Computed values

Formula; Symmetry; Case; Theory; Remark; Result
hydroxylated wurtzite ZnO (10-10) with terminal OH, bridging OH and H2O densities of 3.0, 3.0 and 3.0 nm⁻² respectively; -; "reaction O-H* + Si2Cl6 → O-Si(SiCl3)Cl2* + HCl (first ligand exchange; SiCl3 = trichlorosilyl), slab model with a 1.34 nm² lateral cell"; transition-state theory on HSE06-D3(BJ)//r²SCAN+rVV10; "r2SCAN+rVV10 missed its lab check on barriers; a barrierless path may exist; a lower path may exist"; "decadic logarithm of the rate per available site in 1/s, from the gas phase over the barrier, at 1 Torr and 200 °C 2.9; decadic logarithm of the rate per available site in 1/s, from the gas phase over the barrier, at 1 Torr and 300 °C 2.5; decadic logarithm of the rate per available site in 1/s, from the gas phase over the barrier, at 1 Torr and 400 °C 2.2"
Si0.5Ge0.5(100)-(2×1) with the dangling bond of every dimer atom saturated by one Cl; -; "C atom (in C2H5Zn; bonded to 3 H and C) of reacted ZnEt2 (split into C2H5ClZn (with Cl from the slab, on Cl) and C2H5 (on Ge)), areal coverage of 0.82 per square nanometer"; r²SCAN+rVV10; "one random arrangement of the alloy; other products may be lower"; "d(C–H) 1.09 Å; C–C bond length 1.53 Å; perpendicular height above the outermost heavy atom of the adsorbate-free substrate 2.9 Å"
(2×1)-reconstructed diamond(100) surface, each dimer carbon bonded to a single H; -; etch step (*C)2(*CH)CH + NF2(g) → (*C)2(*CH)C• + NHF2(g) (NF2• taking H), simulation box with 1.01 nm² in-plane area; rev-vdW-DF2//r²SCAN+rVV10; "r2SCAN+rVV10 missed its lab check on barriers; semilocal DFT tends to lower or remove radicals' barriers; the product is barely a minimum"; E(TS) − E(adsorbed products) -0.02 eV
wurtzite ZnS with Mg on 4.17% of the cation sites; -; stress-free, one quasi-random Zn46Mg2S48 cell; r²SCAN+rVV10; -; "mean net Bader charge of Zn 0.97 e; mean net Bader charge of Mg 1.67 e; mean net Bader charge of S -1.00 e"
one H atom on a suspended h-BN monolayer with a V_B whose 3 rim atoms are O-substituted; -; -; transition-state theory on r²SCAN+rVV10; "not checked against measurements; the atom probably desorbs more easily than it passes; rough, by a factor of ten or more; no tunnelling"; "log₁₀(k/s⁻¹) for through-sheet barrier crossing from the landing site at 25 °C -10.3; log₁₀ of the TST pre-exponential factor in s⁻¹ for through-sheet crossing from the landing site, 25 °C 9.3; log₁₀(k/s⁻¹) for through-sheet barrier crossing from the landing site at 400 °C 1.5; log₁₀ of the TST pre-exponential factor in s⁻¹ for through-sheet crossing from the landing site, 400 °C 10.2"
RuAl(110) surface carrying 1.0 Br atoms per nm² on its terrace; -; etch step *Ru + *Br → RuBr(g) (the Ru is an adatom, and takes Br from the terrace), periodic surface cell, 1.00 nm² in area; RPBE//r²SCAN+rVV10; "not checked against measurements; its electronic state is in doubt; r2SCAN+rVV10's magnetism here may be an artefact"; ΔEr for forming the adsorbed products, before they desorb -0.37 eV
gaseous Ru(CO)4(PH3); -; name: tetracarbonyl(phosphine)ruthenium; ωB97M-V//ωB97X-D3(BJ); -; "weight of C-centered 2p orbitals in the fragmented anion's excess-electron orbital 41 %; weight of Ru-centered 4d orbitals in the fragmented anion's excess-electron orbital 19 %; weight of O-centered 2p orbitals in the fragmented anion's excess-electron orbital 18 %; weight of C-centered 2s orbitals in the fragmented anion's excess-electron orbital 8 %; excess-electron orbital weight outside the occupied shells of the isolated atoms (dissociated anion) 8 %; r.m.s. radius of the captured electron's orbital in the anion after dissociation 2.2 Å"
aqueous cleavage of the Si-H bond of SiH2(NH2)-H (a cluster model of hydrogen-rich nitride or polysilazane) by HF; -; 3 extra explicit H2O, [etchant] = 1 M, associative alternative to the lowest pathway found; LC-ωPBE-D3(BJ)/SMD//B3LYP-D4; this method missed its lab check; ΔG‡(25 °C, largest rise from reactants or any earlier minimum) 108.3 kJ mol⁻¹
Zr; P6_3/mmc, hexagonal; interstitial Li atom (Li_i); r2SCAN; -; "local magnetic moment on Li 0 Bohr magnetons; relaxation volume ΔV_rel 13.3 Å^3; shortest lithium-zirconium distance 2.33 Å"
unmodified niobium (110); -; ordered monolayer of the carboxylic acid C11H5F17O2 (R-COOH → RCOO* + ½ H2, R = 1H,1H,2H,2H-perfluorodecyl), molecular coverage 2.61 nm⁻², 1 per periodic cell; rev-vdW-DF2; a carboxylate has bent over, and binds through its carbon too; "number of gauche defects in the tails 0 per cell; average number of bonds between adsorbate and surface, Nb 8 per molecule; average distance from the adsorbate's O to the surface Nb atoms it is bonded to 2.21 Å; average distance from the adsorbate's C to the surface Nb atoms it is bonded to 2.49 Å"
4H-SiC; -; substitutional Sc impurity at the Si site complexed with an interstitial O atom (Sc_Si–O_i), 4H polytype, charge 0, spin 1/2, on the quasi-cubic site of Si, about Cs symmetry, nucleus: Si with 1 O at 1.66 Å and 3 C at 1.84 to 1.86 Å, 2.66 Å from the atom with the most spin; HSE06; the isotropic part lacks core polarization; "smallest-magnitude principal value of the ²⁹Si hyperfine tensor -30.1 MHz; intermediate-magnitude principal value of the ²⁹Si hyperfine tensor -30.5 MHz; ²⁹Si principal hyperfine coupling constant of largest magnitude -43.8 MHz"
an extra Ga atom in amorphous Ru70Ta30; -; relaxed from the largest voids, mean over sites; PBEsol on r²SCAN geometries; "not checked against measurements; a learned potential made the glass; other atoms move most in some hops"; dissolution energy at the saddle point of the lowest-barrier hop, relative to bulk Ga 1.01 eV
cleavage of adsorbed HCOOH to adsorbed COOH plus adsorbed H on Mo(110) precovered to 1.1 PhMe per nm²; -; slab area 1.75 × 10⁻¹⁴ cm² per cell; harmonic transition-state theory on optB88-vdW//rev-vdW-DF2; "the same calculation in rev-vdW-DF2 missed its lab check on clean surfaces' barriers; the barrier may be too high, as the path starts above the reactants' lowest state; any barrier to entering the layer is left out"; log₁₀ of the reaction probability per gas-surface collision at 300 °C, without blocking by the layer 0.0
an SnS-type monolayer of SnSiSSe (Si and S above, Sn and Se below); -; in a form with no polar shift, on its own relaxed lattice; r²SCAN+rVV10; "not checked against measurements; the gap closes away from the polar form, so it's sensitive to the k-mesh"; E − E_polar 454.72 meV per 4-atom cell
a bilayer of SnSSe (S-Sn-Se from the bottom) on ZrS2 in AbC BaC stacking; -; sites lettered from the bottom, anions in capitals, strained to a common lattice; LDA; not checked against measurements; "total energy relative to the AbC AcB stacking 17.06 meV per unit cell; interlayer distance between facing atomic planes 2.863 Å; electrostatic potential jump from the vacuum below to the vacuum above 242.8 mV; rigid-layer shear mode frequency 14.7 1/cm; rigid-layer LBM frequency 34.8 1/cm"
6-layer stack of BN in Ab Bc Ab Ca Bc Ca stacking; -; registry given bottom first, anions in caps; r²SCAN+rVV10; not checked against measurements; "layer 5 character of the conduction-band minimum (bottom layer = 1) 4 %; layer 6 character of the conduction-band minimum (bottom layer = 1) 0.00 %"
F-modified W(110) (4.7 F nm⁻² added to the bare surface); -; recoil ejection of F from the surface, T = 0 K, cell area A = 0.85 nm², outward recoil ⊥ surface, F bound to 3 substrate W atoms, height −0.12 Å relative to the topmost atom; r²SCAN+rVV10 on r²SCAN geometries; the same calculation in r2SCAN missed its lab check on differences between elements' cohesive energies; neutral F removal energy at frozen geometry 5.26 eV
CH3CH* → CH2CH* + H* on the Al-terminated NiAl(100) surface; -; -; harmonic transition-state theory on r²SCAN+rVV10//rev-vdW-DF2; the same calculation in rev-vdW-DF2 missed its lab check on barriers; "log10 of the forward rate constant in s⁻¹ at 200 °C 3.9; log10 of the forward rate constant in s⁻¹ at 300 °C 5.5; log10 of the forward rate constant in s⁻¹ at 400 °C 6.6; log10 of the reverse reaction rate per site in s⁻¹ at unit coverages and 300 °C 2.3"
the gas-phase dissociative electron attachment e⁻ + WCl5(thf) → WCl5⁻ + THF; -; thf: tetrahydrofuran; PBE0-D3(BJ)//ωB97X-D3(BJ); not checked against measurements; thermodynamic threshold energy at 0 K -2.27 eV
Cu(100) (clean surface); -; "C atom (bonded to 3 H and Si; one of 3 alike) of intact adsorbed SiMe3(NMe2), areal coverage of 0.99 per square nanometer"; PBEsol ΔSCF on r²SCAN+rVV10 geometries; "not checked against measurements; the hole is probably overscreened in this small cell"; core-level C 1s binding-energy shift (relative to C bonded to 3 H and Si in gaseous SiMe3(NMe2), after adding the adsorbate-free surface's work function) -0.70 eV
bixbyite In2O3; -; substitutional Ga impurity at the In site complexed with a substitutional N impurity at the O site (Ga_In–N_O), charge +2, spin 1/2, on the In site with 6 O at a mean 2.19 Å, about C1 symmetry, nucleus: In with 5 O at 2.10 to 2.17 Å, 3.04 Å from the atom with the most spin; HSE06; the isotropic part lacks core polarization; "smallest-magnitude principal value of the ¹¹⁵In hyperfine tensor -15.4 MHz; ¹¹⁵In A-tensor principal component (middle in magnitude) -26.3 MHz; ¹¹⁵In hyperfine A-tensor eigenvalue with the largest absolute value -27.3 MHz"
indium zinc oxide (amorphous, 1 In per 5 Zn); -; "Zn atom (bonded to 4 O; 3.58 Å from the defect) at an O vacancy (charge +2; the missing O was bonded to 4 Zn; nearest metals Zn at 1.9 Å, Zn at 2.0 Å, Zn at 2.1 Å, Zn at 2.9 Å and Zn at 3.3 Å)"; HSE06 on r²SCAN geometries; "such values missed their lab check; a learned potential made the glass"; C_Q(⁶⁷Zn) -19.5 MHz
tantalum silicide (TaSi2); P6_222, hexagonal; vacancy-mediated migration of K, substituting for Si, as a complex with a vacant Si site; RPBE on r²SCAN geometries; the same calculation in r2SCAN missed its lab check; extrinsic diffusion activation energy (fixed vacancy concentration) 0.56 eV
Mg substituting for Ni at the (011) twin boundary in MnP-type NiSi; -; substituting for Ni 2.7 Å from the boundary plane, one solute atom per 0.66 nm²; r2SCAN; not checked against measurements; segregation energy relative to a substitutional site in bulk NiSi (negative = favorable segregation) -0.24 eV
CCCHCHCO on Rh(100); -; -; rev-vdW-DF2; -; "nearest-neighbour C_ads–Rh_surf distance 1.97 Å; nearest-neighbour O_ads–Rh_surf distance 2.21 Å; largest C-C bond length inside the adsorbate 1.46 Å; intramolecular C–H bond length of the adsorbed species 1.10 Å; intramolecular C–O bond length of the adsorbed species 1.34 Å"
gaseous Hf(C14H18)2; -; from the crystal with space group C2221, 8 formula units per primitive cell; rev-vdW-DF2; -; "permanent electric dipole moment (μ) 0.00 D; average Hf–C bond length 2.496 Å"
indium gallium oxide (amorphous, 1 In per 2 Ga); -; "In atom (with a share of the trapped electrons; neighbours O at 2.10, 2.10 and 2.14 Å; nearest metal Ga at 2.54 Å; 4.96 Å from the defect) at interstitial H (charge -1; as a hydroxyl; nearest metals Ga at 2.4 Å, Ga at 2.4 Å, Ga at 2.5 Å, In at 2.6 Å and Ga at 3.1 Å)"; r2SCAN; "a learned potential made the glass; metals trap two of the electrons, and in HSE06 such forms are almost never as stable as charge +1; includes a lasting rearrangement of the glass"; excess s-electron population in the atomic sphere over that of the same atom in the absence of the defect 0.16
w-AlN; -; substitutional Ag impurity at the Al site (Ag_Al), charge 0, spin 1, about C1 symmetry, nucleus: N with 3 Al at 1.87 to 1.89 Å and 1 Ag at 2.17 Å, with the most spin; DD-PBE0 on HSE06 geometries; -; "isotropic hyperfine parameter A_iso of ¹⁴N 9.79 MHz; ¹⁴N anisotropic hyperfine constant b (A∥ = a + 2b) 11.3 MHz; e²Qq/h (¹⁴N) 4.13 MHz; spin-up minus spin-down electron count in the atom's Voronoi cell 0.469 electrons"
reaction HfH(cyclo[CCHCHCHCH])Cl* → HfH(cyclo[CCHCHCHCH])* + Cl* on Hf/N-terminated HfN(100); -; -; rev-vdW-DF2; this method puts whole depositions too far uphill; reaction energy for separately adsorbed reactants and products 0.71 eV
activated complex through which HfCl4 and BBr3 exchange ligands in the gas phase to form HfBrCl3 and BBr2Cl; -; singlet PES, step 1/2; ωB97X-D3(BJ); -; "imaginary frequency ν‡ (absolute value) 159 1/cm; overall charge on the first reactant's atoms by Hirshfeld (stockholder) partitioning -0.07 e"
slab model of the monoclinic HfO2 (001) surface (P21/c, free-standing, 6 cation layers); -; 2×1 cell, bare, doped with 1 N for O and 1 F for O per 53 Å² cell, dopants in the second cation layer; r²SCAN+rVV10; "not checked against measurements; the k-mesh can miss a band edge"; "ionisation potential of the dopant-side surface 6.97 eV; VBM depth below the far-side vacuum level 7.40 eV; electron affinity of the surface near the dopants 3.19 eV; electron affinity Eea of the film face away from the dopants 3.62 eV; theoretical bandgap energy (counting any surface states) 3.8 eV"
metathesis reaction WH3(O)F + SiH4 → WH4(O) + SiH3F in the gas phase; -; -; ωB97M-V//ωB97X-D3(BJ); not checked against measurements; "enthalpy change of the reaction at 298 K 72.9 kJ mol⁻¹; ΔG_rxn (100 °C, 1 bar) 66.3 kJ mol⁻¹; ΔG_rxn (200 °C, 1 bar) 64.6 kJ mol⁻¹; ΔG_rxn (300 °C, 1 bar) 62.9 kJ mol⁻¹; ΔG_rxn (400 °C, 1 bar) 61.2 kJ mol⁻¹"